Calculated properties

r2SCAN+rVV10 run on clean InP(001)-2×4 with mixed dimers, reaction Al(CH3)3(g) → Al(CH3)2* + CH3* (dissociative adsorption; Al(CH3)2 goes to the P atom and CH3 to the In atom) at the two atoms of one dimer (bare In and bare P), 2.77 nm² cell finished: q_Bader of the reacting In atom at the TS = 0.61 e, q_Bader of the reacting P atom at the TS = -1.35 e, q_Bader of the reacting Al atom at the TS = 2.31 e, q_Bader of the reacting C atom at the TS = -0.45 e